isolated neutral Ge–As atom pair, lowest electronic state found, positive when As carries the partial positive charge by scalar-relativistic r2SCAN => dipole moment (2 Å apart) -1.00 D
gaseous Hf(NH2)(NMe2), name: amido(dimethylamido)hafnium by r2SCAN-D4//ωB97X-D3(BJ) (remark: not checked against measurements) => vertical ionization energy 5.93 eV, adiabatic ionization energy 5.66 eV
F_i in a-In<sub>2</sub>O<sub>3</sub>, site-averaged, E<sub>F</sub> at the CBM, relative to ½F<sub>2</sub> by HISS (remark: a learned potential made the glass; not checked against measurements) => formation energy (charge -1) -3.45 eV
GaN:Be (P6₃mc) with [Be] = 9.2×10²⁰ cm⁻³ (2.08% of Ga sites), non-SOC calculation, ordered array of neutral impurities, host at its undoped r2SCAN lattice constants by HSE06 on r2SCAN geometries (remark: this method missed its lab check) => optical effective mass along c (undoped host with as many holes in rigid bands) 1.37 m_e, optical effective mass perpendicular to c (undoped host with as many holes in rigid bands) 1.38 m_e
In-Ga-Zn oxide (amorphous, 2:1:2 metal atomic ratio), O atom (bonded to 3 In and 1 Ga; 2.69 Å from the defect) at an O vacancy (charge +2; the missing O was bonded to 2 In, 1 Ga and 1 Zn; nearest metals Ga at 2.1 Å, Zn at 2.4 Å, In at 2.4 Å, In at 2.6 Å and Ga at 3.2 Å) by DFT-r2SCAN (remark: such values missed their lab check; a learned potential made the glass) => quadrupole coupling C_Q of ¹⁷O 1.80 MHz, field-gradient asymmetry η 0.89
p(2×1)-O/Mo(110) (0.5 ML, threefold hollow), surface Mo atom (bonded to 2 O and 10 Mo, and to O of the adsorbate; 1.1 Å below the adsorbate-free surface's top heavy atom) beside intact adsorbed tricarbonyl(1,3-cyclohexadiene)ruthenium, coverage 0.89 × 10¹⁴ cm⁻² by r2SCAN+rVV10 (remark: at best metastable, as a reacted form is lower) => shortest bond length Mo-O 2.04 Å, longest bond length Mo-O 2.12 Å, shortest bond length Mo-Mo 2.63 Å, longest bond length Mo-Mo 3.18 Å, bond length Mo-O (to the adsorbate) 2.23 Å
theta-Al<sub>2</sub>O<sub>3</sub>, point defect H<sub>i</sub>, charge 0, spin 1/2, about Cs symmetry, nucleus: O with 3 Al at 1.76 to 1.83 Å, 2.46 Å from the atom with the most spin by r2SCAN on HSE06 geometries (remark: this charge is never the stable one) => quadrupole coupling eQVzz/h of ¹⁷O 3.45 MHz, net spin on the atom (in its Voronoi cell) 0.042 electrons
otherwise H-terminated Si(001)-(2×1), reaction Cl* + H* → HCl(g) (recombinative desorption; both atoms leave one Si atom) with both atoms from the first of two neighbouring top atoms that aren't dimerised (SiH-Cl and GeH-H), surface supercell of 2.36 nm² by rev-vdW-DF2//r2SCAN+rVV10 (remark: r2SCAN+rVV10 missed its lab check on barriers) => activation barrier 2.43 eV, reverse barrier (from the adsorbed products) 0.58 eV
cubic Cu in Fm-3m, Li substituting for Cu at an intrinsic stacking fault (ISF) on (111) by DFT-r2SCAN (remark: not checked against measurements) => segregation energy (on the site nearest the fault plane, negative if bound) -0.020 eV
In-Ga-Zn oxide (amorphous, 2:2:1 metal atomic ratio), In atom (bonded to 6 O at 2.12 to 2.63 Å), undefected host, quenched structure no. 4 by HSE06 on r2SCAN geometries (remark: such values missed their lab check, which had only other elements; a learned potential made the glass) => quadrupole coupling C_Q of ¹¹⁵In 303 MHz
La2IrIn8 in P4/mmm, r2SCAN structure by DFT-PBEsol => mean Fermi velocity 7.03 ×10⁵ m/s
amorphous InGaZnO4 of low density (5.24 g/cm³), O atom (bonded to 1 Ga and 3 Zn at 1.85 to 2.43 Å), defect-free, quenched sample 3 by HSE06 on r2SCAN geometries (remark: such values missed their lab check; a learned potential made the glass) => quadrupole coupling C_Q of ¹⁷O 4.19 MHz
hexagonal MoP in P-6m2, isolated 0.84 nm thick (10-10) slab, 6 atomic layers thick, inequivalent surfaces, P-terminated top covered by an ordered fluorine overlayer at 9.7 atoms nm⁻² by RPBE on rescaled r2SCAN geometries => density of states at the Fermi level (per atom of the conductor) 0.720 states/(eV atom)
amorphous HfO<sub>2</sub> with 6.7 OH/nm², reaction [CH3O3S]* + HfCl4 → Cl* + [CH3O3S]HfCl3* at a full inhibitor layer of methanesulfonic acid (bound by MeSO3H + OH* → CH3SO3* + H2O; 4.2 per nm²), less one molecule per cell,, 1.19 nm² slab cell, gas phase at 10 Pa by transition-state theory on HSE06-D3(BJ)//r2SCAN+rVV10 (remark: not checked against measurements; one patch of a glass that a learned potential made; other bonds change too; the reference layer relaxed to a lower form; with estimated vibrations) => log10 of the rate constant of the reaction from the adsorbed state in s⁻¹ (250 °C) 5.4
LuNi<sub>2</sub> Laves phase, r²SCAN geometry by DFT-r2SCAN => mean Fermi velocity 3.53 ×10⁵ m/s
extra Co atom in organosilicate glass (SiCOH) with one methyl group to each Si, charge state -1, E<sub>F</sub> at midgap, averaged over the lowest-energy site of each cell by r2SCAN+rVV10 on r2SCAN geometries (remark: not checked against measurements; the glass is a bond-switching model) => solution energy (against bulk Co) 4.95 eV, solution energy (against a free Co atom) 0.06 eV
4H-SiC, (O<sub>i</sub>–As<sub>Si</sub>) defect complex, lowest-energy configuration for each charge state by DD-r2SCAN (remark: not checked against measurements) => lowest principal value of the elastic dipole (positive if it expands the crystal) (charge -1, Fermi level at the valence band top) 14.0 eV, middle principal value of the elastic dipole (positive if it expands the crystal) (charge -1, Fermi level at the valence band top) 15.4 eV, highest principal value of the elastic dipole (positive if it expands the crystal) (charge -1, Fermi level at the valence band top) 21.9 eV
Au-for-Mo substitution in a freestanding 2H-phase MoTe<sub>2</sub> monolayer by rev-vdW-DF2 (remark: a lower bound, as the guest's own compounds aren't counted; not checked against measurements) => formation energy when neutral (Mo-rich, with Au from fcc Au) 3.34 eV, formation energy when neutral (Te-rich, with Au from fcc Au) 2.80 eV
bare (0001) face of beta-Si<sub>3</sub>N<sub>4</sub>, F atom (in F4W; bonded to W, and to Si of the surface) of reacted WF6 (split into F4W (on N and Si) and 2 × F (on Si)), coverage 0.67 × 10¹⁴ cm⁻² by r2SCAN ΔSCF on r2SCAN+rVV10 geometries (remark: its lab check passed, but had no case like this; the surface is metastable, as it has a lower form; other products may be lower) => core-level F 1s binding energy (from the vacuum level of the adsorbate-free surface, calibrated to one measured line) 693.38 eV
electron-induced loss of a singly charged bromine cation from gas-phase SiBr<sub>2</sub> leaving neutral SiBr and 2 free electrons by ωB97M-V//ωB97X-D3(BJ) (remark: not checked against measurements) => thermochemical threshold energy at 0 K 15.41 eV
(101) surface of α-cristobalite SiO<sub>2</sub> with 4.9 Q³ silanols/nm², band of the O-H stretch of weakly hydrogen-bonded OH bonded to Si (2 modes per cell) at the reacting site before the step Mo(CO)6 → Mo(CO)5* + CO, simulation cell of 1.6 nm² by r2SCAN+rVV10 (remark: not checked against measurements) => infrared intensity (per cell, field normal to the surface) 34 km/mol
gas-phase reaction MoOCl4 + C6H5OH → Mo(OC6H5)(OH)Cl4, second reactant: a molecular model of a phenolic hydroxyl; surface modeled: an oxidised carbon mask, or a resist by PBE0-D3(BJ)//ωB97X-D3(BJ) (remark: not checked against measurements) => reaction enthalpy at 298 K 19.9 kJ/mol
hexafluoroacetylacetone (enol) adsorbed on bare RuO2(110), undissociated, 0.85 molecules/nm² by r2SCAN+rVV10 (remark: the slab's magnetism is unchecked; the slab's magnetism is probably much exaggerated; at best metastable, as a reacted form is lower in r2SCAN+rVV10) => shortest bond from adsorbate F to surface Ru 2.25 Å, shortest bond from adsorbate O to surface Ru 1.98 Å, shortest bond from adsorbate C to surface O 1.43 Å, shortest hydrogen bond (O-H···O, from the adsorbate's H to the acceptor) 1.84 Å, largest change in C-C bond length on adsorption 0.138 Å, largest change in C-F bond length on adsorption 0.092 Å
monoclinic ordered Hf<sub>0.5</sub>Zr<sub>0.5</sub>O<sub>2</sub> in Pc, point defect Ge<sub>Hf</sub>, polar orthorhombic phase, Hf and Zr in alternate (001) planes, charge 0, atom: O with 1 Hf at 2.01 Å and 2 Zr at 2.01 to 2.13 Å, 2.8 Å from the defect by r2SCAN ΔSCF (remark: such values missed their lab check) => core-level O 1s binding-energy shift (relative to the same site in the perfect crystal) -0.58 eV, core-level O 1s binding-energy shift (relative to the mean over O's sites in the perfect crystal) -0.35 eV, initial-state part of the O 1s shift (relative to the same site in the perfect crystal) -0.61 eV, final-state (screening) part of the O 1s shift (relative to the same site in the perfect crystal) 0.03 eV
bare TiN(100), reaction [C5H4N]* + Ru(PhEt)(Et-chd) → [C5H4N]Ru(PhEt)* + Et-chd (Ru(PhEt)(Et-chd) = (1-ethyl-1,4-cyclohexadiene)(ethylbenzene)ruthenium) at a full inhibitor layer of pyridine (bound by pyridine → C5H4N* + ½ H2; 4.5 per nm²), 1.78 nm² cell, gas at 10 Pa by transition-state theory on rev-vdW-DF2//r2SCAN+rVV10 (remark: not checked against measurements; from a constrained structure, not a true saddle; with estimated vibrations) => log10 of the reaction probability per collision (250 °C) -60.9
amorphous WO<sub>3</sub> with 4.1 × 10¹⁴ OH/cm² (model of W native oxide), reaction O-H* + Ru(EtCp)2 → O-Ru(EtCp)* + EtCpH (Ru(EtCp)2 = bis(ethylcyclopentadienyl)ruthenium) at a full inhibitor layer of butylphosphonic acid (bound by BuPO3H2 + OH* → PC4H10O3* + H2O; 1.4 per nm²), less one molecule per cell,, supercell area of 1.46 nm² by rev-vdW-DF2//r2SCAN+rVV10 (remark: not checked against measurements; one patch of a glass that a learned potential made) => reaction energy (from the separated reactants to the adsorbed products) -0.27 eV
NH3 adsorbed on GaN(10-10), with one F on each top Ga and one H on each top N, coverage 1.01 per nm², intact by r2SCAN+rVV10 => deformation energy of the surface 0.13 eV, deformation energy of the adsorbate 0.00 eV, interaction energy of the deformed adsorbate and surface -0.84 eV, nonlocal dispersion term of the adsorption energy -0.12 eV, zero-point energy change on adsorption 0.08 eV, highest harmonic wavenumber of the adsorbate 3577 cm-1
reaction Rh(Me-amd)(CO)2(g) + 6 N2O(g) → Rh(s) + 4 CO2(g) + 2 HCN(g) + 7/2 H2(g) + 6 N2(g), Me-amd: N,N'-dimethylacetamidinate by ωB97M(2) with measured sublimation enthalpies (remark: the same calculation in ωB97M-V missed its lab check) => reaction enthalpy at 298 K -16.07 eV
V_Mo–V_S divacancy in free-standing monolayer 2H-MoS<sub>2</sub> by rev-vdW-DF2 (remark: not checked against measurements) => formation energy when neutral (from bcc Mo and α-S) 7.93 eV, formation energy when neutral (Mo-rich) 6.59 eV, formation energy when neutral (S-rich) 5.26 eV
antiparallel bilayer of SnSe2 on GaSe midway between AbbA BaC and AbbA CbA stacking, atomic planes listed from the bottom, A/B/C for anions, layers strained to share one in-plane unit cell by rev-vdW-DF2 (remark: not checked against measurements) => electrostatic potential step (vacuum above minus below) -95.8 mV
gas-phase dissociative ionization e⁻ + Rh(MeCp)(C2H4) → Rh(MeCp) + C2H4⁺ + 2 e⁻ by ωB97M-V//ωB97X-D3(BJ) (remark: not checked against measurements) => thermochemical threshold energy at 0 K 12.00 eV
single Ir adatom at an Zn-substituted B-type step of Ir(111), with every second edge atom replaced by Zn by DFT-PBEsol (remark: the same calculation in r2SCAN+rVV10 missed its lab check on barriers; the adatom is metastable, as it's lower once it enters or rearranges the surface; the added element's arrangement is assumed) => hopping barrier on the upper terrace 0.418 eV, hopping barrier along the step's foot 0.707 eV, barrier for descending the step by a hop, from its upper edge 1.190 eV, Ehrlich-Schwoebel barrier by a hop (descent saddle less terrace saddle) 0.474 eV, barrier for descending the step by exchange, from its upper edge 0.286 eV, Ehrlich-Schwoebel barrier by exchange (descent saddle less terrace saddle) -0.430 eV